substitutional N on the O site at the (101)-oriented head-to-tail 90° domain wall of tetragonal PbTiO<sub>3</sub>, defect charge -1, position (0, 0.5, 0.5) in the cell of the nonpolar reference structure, wall area per defect 89 Å²
functional: r²SCAN+rVV10
remark: not checked against measurements; a lower bound
activation energy for motion of an equal area of pristine domain wall: 0.043 eV

Ge in place of Ga at the 180° domain wall on (21-30) in wurtzite GaN, an IDB* with a kink every 2½ cells, whose step moves those kinks, charge +1, one defect per 87 Å² of wall
functional: LDA on r²SCAN+rVV10 geometries
remark: not checked against measurements
activation energy for motion of an equal area of pristine domain wall: 1.146 eV